First-principles data

Q: What does r2SCAN give for Ca2Cu4Ga3Sn [#115]?
A: The Cu 3d electron count per atom (filled states) is 9.7, the centre of gravity of the occupied Cu 3d states with respect to the Fermi energy is -3.36 eV, the Ga 4s electron count per atom (filled states) is 1.4, the centre of gravity of the occupied Ga 4s states with respect to the Fermi energy is -6.39 eV, the Ga 4p electron count per atom (filled states) is 2.8 and the centre of gravity of the occupied Ga 4p states with respect to the Fermi energy is -2.61 eV.

Task: estimate the r2SCAN result for Fr4AmO5 [#5].
Answer: Am 6d electron count per atom (filled states) 1.7, occupied Am 6d band center relative to the valence band maximum -3.12 eV, Am 5f electron count per atom (filled states) 5.8, occupied Am 5f band center relative to the valence band maximum -1.89 eV, O 2p electron count per atom (filled states) 4.8 and occupied O 2p band center relative to the valence band maximum -2.12 eV

Task: estimate the r2SCAN result for Mg4MnPt5 [#123].
Answer: Mn 3d electron count per atom (filled states) 5.5, centre of gravity of the occupied Mn 3d states with respect to the Fermi energy -3.18 eV, Pt 5d electron count per atom (filled states) 9.3 and centre of gravity of the occupied Pt 5d states with respect to the Fermi energy -3.29 eV

Task: estimate the r2SCAN+rVV10 result for Tl2CeP2S7 [#14].
Answer: P 3p electron count per atom (filled states) 2.8, S 3p electron count per atom (filled states) 4.5 and occupied S 3p band center relative to the valence band maximum -3.33 eV

Task: estimate the r2SCAN result for Zr2Be2Zn [#65].
Answer: Zr 4d electron count per atom (filled states) 3.1, centre of gravity of the occupied Zr 4d states with respect to the Fermi energy -1.47 eV, Zn 3d electron count per atom (filled states) 9.9 and centre of gravity of the occupied Zn 3d states with respect to the Fermi energy -6.92 eV

Task: estimate the r2SCAN+rVV10 result for C6H10N18O4 [#14].
Answer: N 2p electron count per atom (filled states) 3.2 and occupied N 2p band center relative to the valence band maximum -4.70 eV

Q: What does r2SCAN+rVV10 give for C6H8MnO4S2 [P21212]?
A: The Mn 3d electron count per atom (filled states) is 5.2, the occupied Mn 3d band center relative to the valence band maximum is -1.84 eV, the H 1s electron count per atom (filled states) is 0.6, the occupied H 1s band center relative to the valence band maximum is -6.71 eV, the C 2p electron count per atom (filled states) is 2.5 and the occupied C 2p band center relative to the valence band maximum is -6.71 eV.

Task: estimate the r2SCAN+rVV10 result for C6H5ClIN [#19].
Answer: I 5p electron count per atom (filled states) 4.9, occupied I 5p band center relative to the valence band maximum -2.22 eV, Cl 3p electron count per atom (filled states) 5.1 and occupied Cl 3p band center relative to the valence band maximum -3.77 eV

Task: estimate the r2SCAN result for La2ThPN5 [#140].
Answer: La 5d electron count per atom (filled states) 1.4, occupied La 5d band center relative to the valence band maximum -3.06 eV, La 4f electron count per atom (filled states) 0.3, occupied La 4f band center relative to the valence band maximum -1.89 eV, Th 6d electron count per atom (filled states) 1.6 and occupied Th 6d band center relative to the valence band maximum -3.05 eV

Q: What does r2SCAN give for Ca2AlGe [#38]?
A: The Al 3p electron count per atom (filled states) is 2.8, the centre of gravity of the occupied Al 3p states with respect to the Fermi energy is -1.85 eV, the Ge 4s electron count per atom (filled states) is 1.5, the centre of gravity of the occupied Ge 4s states with respect to the Fermi energy is -8.24 eV, the Ge 4p electron count per atom (filled states) is 3.8 and the centre of gravity of the occupied Ge 4p states with respect to the Fermi energy is -2.02 eV.

Q: What does r2SCAN give for Ti4Zn3Ga [#47]?
A: The Ga 4p electron count per atom (filled states) is 3.0 and the centre of gravity of the occupied Ga 4p states with respect to the Fermi energy is -2.91 eV.

Task: estimate the r2SCAN+rVV10 result for Tl3La2NpTe6 [#12].
Answer: Np 6d electron count per atom (filled states) 2.0, Np 5f electron count per atom (filled states) 4.2, occupied Np 5f band center relative to the valence band maximum -0.72 eV, Te 5s electron count per atom (filled states) 1.7, occupied Te 5s band center relative to the valence band maximum -10.60 eV and Te 5p electron count per atom (filled states) 4.4

Q: What does r2SCAN give for Pd8GeSb2 [Immm]?
A: The Pd 4d electron count per atom (filled states) is 9.4, the centre of gravity of the occupied Pd 4d states with respect to the Fermi energy is -3.19 eV, the Ge 4s electron count per atom (filled states) is 1.5, the centre of gravity of the occupied Ge 4s states with respect to the Fermi energy is -9.25 eV, the Ge 4p electron count per atom (filled states) is 2.6 and the centre of gravity of the occupied Ge 4p states with respect to the Fermi energy is -4.40 eV.

Task: estimate the r2SCAN+rVV10 result for La5Si2As2 [Cmce].
Answer: La 5d electron count per atom (filled states) 2.1, La 4f electron count per atom (filled states) 0.2, centre of gravity of the occupied La 4f states with respect to the Fermi energy -1.74 eV, Si 3p electron count per atom (filled states) 2.9, centre of gravity of the occupied Si 3p states with respect to the Fermi energy -2.02 eV and As 4s electron count per atom (filled states) 1.5

Task: estimate the r2SCAN result for ScZr2NiIr2Al3 [#38].
Answer: Ir 5d electron count per atom (filled states) 8.0, centre of gravity of the occupied Ir 5d states with respect to the Fermi energy -3.10 eV, Al 3p electron count per atom (filled states) 2.4 and centre of gravity of the occupied Al 3p states with respect to the Fermi energy -3.08 eV

Q: What does r2SCAN give for Mg2Pd4AuBi [R-3m]?
A: The Bi 6p electron count per atom (filled states) is 3.6 and the centre of gravity of the occupied Bi 6p states with respect to the Fermi energy is -3.91 eV.